Calculated properties

Au4ZnGe (010) surface (#70), film thickness 11.3 Å / HSE06 / computed band gap 0.00 eV
CrBO4 (100) surface (#82), film thickness 4.6 Å / r2SCAN / computed band gap 0.69 eV
SrBi2O6 (P63/mcm), (10-11) surface, 8.8 Å film / EV93 / computed band gap 1.20 eV; vs expt.: bulk SrBi2O6 (P-31m): optical gap 2.0 eV (diffuse reflectance)
ScFeCo2Sb2 (010) surface (#31), film thickness 8.2 Å / HSE06 / computed band gap 0.00 eV
BaHfP2O8 (#12) / CAM-B3LYP / computed band gap 9.96 eV
Mg2Zn3S4Se (#44) / HISS / computed band gap 3.83 eV
Ti3MoN2 (110) surface (#12), film thickness 11.3 Å / rev-vdW-DF2 / computed band gap 0.00 eV
InSbS4 (#10) / r2SCAN-L / computed band gap 0.50 eV
AgSn5Sb4 (#139) / HISS / computed band gap 0.00 eV
Hf3TiBi2P2 (#156) / GAM / computed band gap 0.00 eV
TiV5 (100) surface (#65), film thickness 8.6 Å / HSE06 / computed band gap 0.00 eV
K2Sb2STe2Se (#1) / revM06 / computed band gap 2.97 eV